DFT results

crystal & space group & case & theory & remark & result \\
\hline
Hf4PdCuP2 & Pm, #6 & - & r²SCAN & - & reflectivity (450 nm) 40 %; reflectivity (550 nm) 41 %; reflectivity (633 nm) 46 %; reflectivity (650 nm) 46 % \\
Zr2ON2 & P1 & - & r²SCAN & - & shear modulus μ 98.7 GPa; Young's modulus 256 GPa; Poisson's coefficient ν 0.30; crystal density 5.76 g/cm3; incompressibility K 212 GPa; universal anisotropy 0.02 \\
Sc4GaC2Sb & P-6m2, #187 & - & r²SCAN & - & volume per atom 18 Å^3/atom \\
Sb3SeBr4Cl3 & P3m1, #156 & - & r²SCAN+rVV10 & - & formation energy -0.7 eV atom⁻¹ \\
SrEuTe2 & R-3m, #166 & europium-151 Mössbauer spectra & r²SCAN+rVV10 & - & δIS (Eu, rel. to EuF3) -12.4 mm/s; e²qQ for Eu 0.38 mm/s; Vzz at the Eu nucleus 0.30 ×10²¹ V/m²; EFG asymmetry parameter η at the Eu site 0.00 \\
ErOCl & R-3m, #166 & - & r²SCAN+rVV10 shifted to the HSE06 gap & 4f levels left out & lowest photon energy with direct absorption coefficient α_dir ≥ 1 μm⁻¹ 6.57 eV; calculated offset of the absorption onset above the band gap 0.64 eV; lowest photon energy with direct absorption coefficient α_dir ≥ 10 μm⁻¹ 7.04 eV; linear absorption coefficient (direct transitions, 589 nm) 0.00 per μm; ideal solar cell efficiency for a 0.5 μm thick absorber with direct absorption only 0.0 % \\
Na4Ge2Te5 & P-1, #2 & - & r²SCAN+rVV10 & - & calculated bandgap 1.3 eV \\
Ta4NiPt & P4/mcc, #124 & - & r²SCAN & - & absorption cross section per unit volume of a small sphere in water from 400 to 700 nm 12 μm²/μm³; absorption cross section per unit volume of a small sphere in water from 700 to 1350 nm 4.0 μm²/μm³ \\
La3GaSi & P2_1/m, #11 & - & r²SCAN & - & volume per atom 28 Å^3/atom \\
Ba2Au5Al5 & Amm2 & - & r²SCAN & - & hyperbolic window width 0.00 eV; absorptive part ε2 of the interband dielectric function averaged from 800 to 2500 nm 36 \\
Si2TeSe3 & Cm & - & r²SCAN+rVV10 & - & average QTAIM charge of Si 1.90 e; average QTAIM charge of Te -0.45 e; average QTAIM charge of Se -1.12 e \\
ZnNpO4 & Cmmm, #65 & - & r²SCAN & - & distance to the convex hull 0.0 meV per atom; E_coh 5.40 eV atom⁻¹; crystal density 8.24 g/cm3; DFT+SOC formation energy -2.574 eV atom⁻¹ \\